## BaRh2Zn2 (space group I4/mmm, No. 139), neutral Rh_{i}, 25-atom simulation cell
optPBE-vdW results
electronic density of states near the Fermi level (within about 0.4 eV): 0.528 states/eV per atom

## IrCo (space group I41/amd, No. 141), (001) surface, t_film = 7.4 Å
DFT (PBEsol) results
electronic density of states near the Fermi level (within about 0.2 eV): 1.634 states/eV per atom
spin polarisation in the vicinity of the Fermi level: -9.46 %
largest single-site spin moment (m_max): 1.447 Bohr magnetons

## BaSn2O3 (space group Imma, No. 74), (001) surface, t_film = 15.4 Å
optPBE-vdW results
ionization potential (IP): 4.40 eV

## Ni4Zn3Ga (space group Pmma), neutral Ni vacancy (site 2 of 2), 32-atom cell, from the pure elements
DFT (r2SCAN) results
energy of formation: 0.74 eV

## Sr4GaSi3 (space group Pmm2), As substituting for Si (site 1 of 3), 1 in 12
DFT (r2SCAN) results
substitution energy: -0.86 eV

## CaNiIn2 (space group Cmcm)
DFT (r2SCAN) results
formation energy: -0.44 eV atom⁻¹

## LaAgPb (space group P63mc, No. 186), (11-20) surface, t_film = 7.3 Å
DFT-LDA results
remark: doubtful: it includes the strain energy of another functional's geometry
surface energy γ: 1.17 J/m²

## Ta2CSb2 (space group R-3m), sheet, 1 layer
rVV10 results
formation energy: -0.19 eV atom⁻¹

## Mg2Pb2S3Se (space group Pm, No. 6), neutral Se_{S} (site 3 of 3), 32-atom supercell, referenced to the pure elements
mBEEF results
remark: doubtful: it includes the strain energy of another functional's geometry
energy of formation: 0.32 eV

## NiAs-type BaO (space group P63/mmc), (10-10) surface, 6.5 Å film
hybrid DFT (HSE06) results
nearest-neighbor distance averaged over all atoms: 2.616 Å
height difference between the highest and lowest nuclei in the film: 4.936 Å
minimum interatomic distance: 2.582 Å

## ScIn3Cr2O12 (space group Amm2, No. 38)
DFT (r2SCAN) results
average distance from Sc to its 6 nearest neighbors: 2.148 Å

## Y3ZrAs4 (space group Cmmm, No. 65)
MS0 results
electronic density of states near the Fermi level (within about 0.4 eV): 0.245 states/eV per atom